- monoclinic C8H10K4O13 (space group C2): r2SCAN+rVV10 elastic constant C46 -0.7 GPa
- monoclinic Ag2TeS3 (space group Cc): GW (G0W0 from r2SCAN) theoretical VBM–CBM gap 2.2 eV
- tetragonal La2Pd3AgAs4 (space group P-4m2): DFT-r2SCAN intraband plasma frequency 3.40 eV, Fermi-surface rms average of v_F 5.11 ×10⁵ m/s, product of resistivity and mean free path 23.6 ×10⁻¹⁶ Ω m², smallest principal plasma frequency 2.54 eV, plasma frequency along the direction where it is highest 3.76 eV, ρλ product along the best axis 19.2 ×10⁻¹⁶ Ω m²
- monoclinic C15H14BrN2O3V (space group Pc): r2SCAN+rVV10 electron m* (∥ c) 14 m0, electron effective mass m_e* along the b direction 46 m0
- orthorhombic V3Mo2Ru (space group Cmmm): DFT-r2SCAN interband part of Im ε(ω) at a photon energy of 0.5 eV 70, interband part of Im ε(ω) at a photon energy of 0.75 eV 48, interband part of Im ε(ω) at a photon energy of 1 eV 45, interband part of Im ε(ω) at a photon energy of 1.25 eV 42, interband part of Im ε(ω) at a photon energy of 1.5 eV 37, interband part of Im ε(ω) at a photon energy of 2 eV 33
- AgNi(SO4)2 (space group P-1): r2SCAN+U total magnetic moment per atom 0.0 Bohr magnetons per atom
- CuInF5 (space group C2/c): DFT-HSE06 theoretical VBM–CBM gap 4.8 eV
- monoclinic Y3Ni3Ga8 (space group Cm): DFT-r2SCAN ΔH_f -0.6 eV per atom
- tetragonal Nb5Cu4Si4 (space group I4/m): DFT-r2SCAN Re(ε) at 633 nm 3.5, imaginary part of the dielectric function at 633 nm 21
- orthorhombic In3(BF4)F2 (space group Cmcm): r2SCAN+rVV10 hole DOS mass m_dh 2.0 m0, valence band effective density of states N_v at 300 K 7.1e+19 cm⁻³, energy spacing of the two uppermost valence bands 0.09 eV
- tetragonal ZrIn2Al (space group I-4m2): DFT-r2SCAN intraband plasma frequency 4.51 eV, Fermi-surface rms average of v_F 7.00 ×10⁵ m/s, product of resistivity and mean free path 17.5 ×10⁻¹⁶ Ω m², smallest principal plasma frequency 4.21 eV, plasma frequency along the direction where it is highest 4.66 eV, ρλ product along the best axis 16.9 ×10⁻¹⁶ Ω m²
- orthorhombic NbW3Te6Se2 (space group Pmm2): r2SCAN+rVV10 resistivity–mean free path product along the worst axis 359 ×10⁻¹⁶ Ω m²